Computed values

Ag2Al2La [I4/mmm] was studied in HSEsol, where its lowest optical phonon at the zone centre (negative if imaginary) equals 58.05 cm⁻¹. Within DFT (PBEsol), CoSiSn [P21/m] is found to have a lowest optical phonon at the zone centre (negative if imaginary) of 96.52 cm⁻¹. Within HSE06 hybrid DFT, AgBr4CoCu [I-4] (uniaxial strain ∥ [110]: -1.5%) is found to have a lowest optical phonon at the zone centre (negative if imaginary) of 36.28 cm⁻¹. Ag2HgSnTe4 [I-42m] was studied in PET-OMAD-S (machine-learned potential), where its lowest optical phonon at the zone centre (negative if imaginary) equals 20.95 cm⁻¹, its mean lattice thermal conductivity at 300 K equals 0.924 W/(m K), its lattice thermal conductivity across the c axis at 300 K equals 0.923 W/(m K), its lattice thermal conductivity along the c axis at 300 K equals 0.927 W/(m K) and its mean lattice thermal conductivity at 300 K with a single isotope of each element equals 0.926 W/(m K).